{"compound": "Y2Au4In3", "space_group": "P-3m1", "method": "AM05", "remark": "doubtful: it includes the strain energy of another functional's geometry", "formation enthalpy [eV/atom]": -0.60}
{"compound": "LuZnPO", "space_group": "R-3m", "method": "MACE-MPA-0 (machine-learned potential)", "c44 [GPa]": 44.85, "polycrystalline Poisson's ratio ν (Hill average)": 0.291, "longitudinal acoustic velocity (polycrystalline average) [km s⁻¹]": 4.931, "shear sound speed (polycrystalline) [km s⁻¹]": 2.676, "Debye temperature from elastic wave velocities [K]": 352.7}